Formula	Symmetry	Method	Shortest interatomic contact [Å]
Cd6S5Te	C2	r2SCAN	2.542
Mg2Pd4Sn3	C2/m	r2SCAN	2.708